C2 on Mo(321) with 18.9 preadsorbed O atoms per nm², 1.11 nm² cell | optB88-vdW//rev-vdW-DF2 (remark: the same calculation in rev-vdW-DF2 missed its lab check on clean surfaces; the surface itself rearranges; the layer rearranges into a higher form than its reference, and a lower one may exist; an adsorbed state may be short-lived; the layer has a lower arrangement that the search missed; may include a further rebuilding of the surface) | formation energy relative to CH4(g) and H2(g) 5.25 eV | shift in adsorption energy vs. the clean surface (positive if weaker) 3.50 eV
Ga_Al defect near the interface between amorphous Al2O3 and the amorphous InGaZn4O7 beneath it, 1.8 Å into the amorphous Al2O3 from interface 2, at a site bonded to 5 O, Fermi level at the VBM of amorphous InGaZn4O7, against α-Ga and fcc Al | HSE (remark: one site in one model; not converged with the cell's size; a hybrid's energy for a metal is a doubtful reference; not checked against measurements) | formation energy of the defect with charge q = +2 1.66 eV
Ni2Al3 in P-3m1, #164, neutral Al vacancy defect (Vac_Al), rich limits set by the pure elements or spontaneous vacancies, ignoring other compounds | RPBE on r²SCAN geometries (remark: not checked against measurements) | energy of formation at Ni-rich chemical potentials 1.78 eV | energy of formation at Al-rich chemical potentials 2.77 eV
interstitial C near the interface of SiO2 on 4H-SiC(1-100), 2.4 Å into the 4H-SiC from interface 1, bonded to 1 C + 2 Si at charge +2, bonded to 1 C + 3 Si at charge -2, Fermi level at the VBM of 4H-SiC, against graphite | HSE (remark: one site in one model; its depth differs with its charge; not checked against measurements) | formation energy of the defect with charge q = +2 3.69 eV | formation energy of the defect with charge q = +1 4.50 eV | formation energy of the defect with charge q = -1 8.38 eV | formation energy of the defect with charge q = -2 11.27 eV
As vacancy close to the interface between Al2O3 and the As-terminated In0.5Ga0.5As(001) surface, 9.7 Å into the In0.5Ga0.5As from interface 1, the upper As-terminated (001) face of In0.5Ga0.5As against Al2O3, at a site bonded to 2 Ga + 2 In, Fermi level at the VBM of In0.5Ga0.5As, against grey As | HISS (remark: one site in one model; the defect moves or rebonds away from this site; not converged with the cell's size; not checked against measurements) | formation energy of the defect with charge q = -3 6.68 eV
H interstitial at Si3N4/polar GaN interfaces, 4.7 Å into the amorphous Si3N4 from interface 2, the N face, (000-1), of GaN against Si3N4, bonded to 1 N at charge +1, bonded to 1 Si at charge -1, Fermi level at the VBM of GaN, against H2 molecules | HISS (remark: one site in one model; not checked against measurements) | formation energy of the defect with charge q = +1 -3.47 eV | formation energy of the defect with charge q = -1 3.60 eV
V_Ga near the interface of SiO2 on polar GaN surfaces, 5.9 Å into the GaN from interface 1, the Ga face, (0001), of GaN against SiO2, at a site bonded to 4 N, Fermi level at the VBM of GaN, against α-Ga | r²SCAN (remark: one site in one model; the defect moves or rebonds away from this site; not converged with the cell's size; an unsure charge correction; not checked against measurements) | formation energy of the defect with charge q = +4 7.39 eV | formation energy of the defect with charge q = +3 7.07 eV
an O vacancy holding one H in amorphous In-Y oxide (In:Y = 5:1), mean over sites, Fermi level at the conduction band minimum, against ½O2 and ½H2 | HSE06 (relaxed in HSE06) (remark: a learned potential made the glass; not checked against measurements; some of its traps are shallow in r2SCAN, and may ionise in a larger cell) | formation energy at charge -1 4.64 eV
vacant O site near the boundary between non-crystalline ZrO2 and non-crystalline SiO2, 0.3 Å into the amorphous SiO2 from interface 2, at a site bonded to 1 Si + 2 Zr, Fermi level at the VBM of amorphous ZrO2, against O2 molecules | r²SCAN (remark: one site in one model; not checked against measurements) | formation energy of the defect with charge q = +1 3.49 eV | formation energy of the defect with charge q = 0 5.90 eV
Si on Hf's site near the interface of monoclinic HfO2(001) on amorphous SiO2, 1.3 Å into the monoclinic HfO2 from interface 1, at a site bonded to 7 O, Fermi level at the VBM of monoclinic HfO2, against Si and hcp Hf | HISS (remark: one site in one model; a hybrid's energy for a metal is a doubtful reference; not checked against measurements) | formation energy of the defect with charge q = +2 -0.20 eV | formation energy of the defect with charge q = +1 1.83 eV | formation energy of the defect with charge q = 0 3.21 eV | formation energy of the defect with charge q = -1 9.35 eV | formation energy of the defect with charge q = -2 14.93 eV
(N2)_i in a-GaZnO (Ga:Zn = 2:1), at a site beside a void where it rests at charge 0 as an N2 molecule, with N bonded to no metal, and N bonded to no metal, Fermi level at the conduction band minimum, against N2 gas | DD-PBE0 (remark: a learned potential made the glass; not checked against measurements; without dispersion; one site in one model) | formation energy at charge 0 0.97 eV
interstitial oxygen in amorphous indium gallium zinc oxide (In:Ga:Zn = 2:1:3), at a site where it rests at charge 0 as a peroxide ion, with O bonded to Zn at 2.01 Å, Ga at 2.13 Å, Zn at 2.39 Å, and O bonded to Zn at 1.98 Å, Zn at 2.09 Å, In at 2.50 Å, Fermi level at the conduction band minimum, against ½O2 | HSE (remark: a learned potential made the glass; not checked against measurements, and a related check on crystals missed; one site in one model) | formation energy at charge 0 0.60 eV